## zincite (ZnO), Cu incorporated on the Zn sublattice (Cu_Zn), charge 0, spin 1/2, about Cs symmetry, nucleus: Cu with 4 O at 1.89 to 2.01 Å, part of the defect and with the most spin
PBEsol on HSE06 geometries results
remark: transition-metal guests' couplings missed their lab check; not a gapped ground state in this method; much of the isotropic part may be the PAW potential's error; its structure isn't quite that of the measured centre; the orbital term is left out, and may be large
A_iso(⁶³Cu): -158 MHz